First-principles data

PBE predicts that Cd substituting for Ag (Cd_Ag) (next to 2 Br and 4 Cl) in orthorhombic ordered AgCl₀.₅Br₀.₅ [Imma, orthorhombic] (1/16 substitution) has an energy of substitution of -0.06 eV. r²SCAN gives the (101) face of tetragonal intermetallic Na₂Zn [I4/mcm, tetragonal] (film thickness 9.0 Å) a work function Φ of 2.72 eV. PBEsol predicts that Si substituting for Ga (Si_Ga) (site 1 of 3) in trigonal Ga₃Al₃P₂As₄ [P3m1, trigonal] (16.7% Si-doped) has a calculated highest occupied to lowest unoccupied eigenvalue gap of 0.000 eV. r²SCAN predicts that Sb substituting for Si in SiGe3C4 [P-43m] (1 in 4) (remark: doubtful: the moment doesn't fit the electron count, so bands are partly filled on this k-mesh) has a calculated max. energy gap near E_F of 1.793 eV and a calculated highest occupied to lowest unoccupied eigenvalue gap of 0.000 eV. r²SCAN gives a neutral Sn-on-Ge antisite in Sn3Ge [P-4m2] (under -1.6% of biaxial strain in the (001) plane, 32-atom cell) a near-Fermi-level density of states (DOS, window half-width ≈ 0.4 eV) of 0.067 states/eV per atom. PBEsol gives the (100) face of tetragonal Mg₂SnSiN₄ [I4̄, tetragonal] (film thickness 7.1 Å) a surface energy γ of 2.98 J m⁻². PBE gives monoclinic Ga₄ScAlN₆ (gallium scandium aluminum nitride) [Cm, monoclinic] a mean atomic volume of 12.0 Å³/atom. PET-MAD-S 1.6 (machine-learned potential) gives orthorhombic MoW₂O₉ (molybdenum tungsten oxide) [Cmmm, orthorhombic] a Debye characteristic temperature from elastic data of 594.1 K. PBEsol predicts that tetragonal RuCoSi₂ (ruthenium cobalt silicide) [P4/mmm, tetragonal] has a cell parameter a of 2.875 Å, a cell length c of 5.525 Å, a ρ_calc of 7.860 g/cm^3, an average nearest-neighbour interatomic distance of 2.434 Å and a separation of the closest pair of atoms of 2.408 Å. PBEsol gives Zr6CoAlSb [P-62m] a formation enthalpy of -0.48 eV per atom. MACE-MPA-0 (machine-learned potential) predicts that SnGeCSi2 [Cm] has a bulk elastic modulus of 72 GPa. EAM (force field) gives the (112̄0) face of hexagonal intermetallic TiAl [P6̄m2, hexagonal] (film thickness 7.1 Å) a surface energy γ of 1.26 J m⁻². LDA predicts that Ga3AlO6 [Cm] has a mean atomic volume of 10.1 Å³/atom. rev-vdW-DF2 gives orthorhombic intermetallic La₃Pt₃In₂Ga [Amm2, orthorhombic] (remark: doubtful: it includes the strain energy of another functional's geometry) a formation enthalpy of -0.97 eV per atom. MS2 gives a sheet of CrCl3 an EA of 4.26 eV. PBE predicts that hexagonal HfZr₂Ta₃N₆ (hafnium zirconium tantalum nitride) [P6̄2m, hexagonal] has a near-Fermi-level density of states (DOS, window half-width ≈ 0.4 eV) of 0.358 states/eV per atom, a G_VRH of 166.6 GPa, an E_Hill of 419.2 GPa, a Γ-point frequency of the computational cell's topmost phonon branch of 644.5 1/cm and an energy of mixing ΔE_mix (reference states: ZrTaN₂ and HfTaN₂, both in space group P6̄m2) of -0.109 meV/atom.